Calculated properties

crystal; case; method; remark; result
In on P's site near the interface of pseudomorphic In0.5Ga0.5As on InP(001); 2.1 Å into the InP from interface 1, at a site bonded to 4 In; HSE; "one site in one model; this method missed its lab check"; isotropic In-115 hyperfine coupling constant of the atom with the largest spin density, charge state +1 -147.9 MHz
phosphorus vacancy near the heterointerface of pseudomorphic In0.5Ga0.5P grown on GaAs(001); at a depth of 3.5 Å in the In0.5Ga0.5P from interface 1, with 2 Ga + 2 In as nearest neighbors; HSE; "one site in one model; this method missed its lab check"; isotropic In-115 hyperfine coupling constant of the atom with the largest spin density, charge state -2 2481.0 MHz
interstitial In near the interface of amorphous HfO2 on amorphous InGaZn4O7; 6.0 Å into the amorphous HfO2 from interface 1, bonded to 6 O at charge +3, bonded to 1 Hf + 3 O at charge +1; HSE; "one site in one model; this method missed its lab check"; isotropic In-115 hyperfine coupling constant of the atom with the largest spin density, charge state +2 8390.8 MHz